single O atom inserted into amorphous Ni$_{50}$Ta$_{50}$, in one cell, at the highest saddle of the easiest endless path, with nearby atoms Ni 1.88, Ta 2.05, Ta 2.07, Ta 2.15, Ta 2.59 Å away, without zero-point energy; RPBE on rescaled r2SCAN geometries (remark: not checked against measurements; for H in metallic glasses such barriers are mostly above the measured ones; a learned potential made the glass); permeation activation energy (per atom, referenced to gas-phase triplet O$_{2}$): -1.31 eV; diffusion activation energy E$_{D}$: 1.81 eV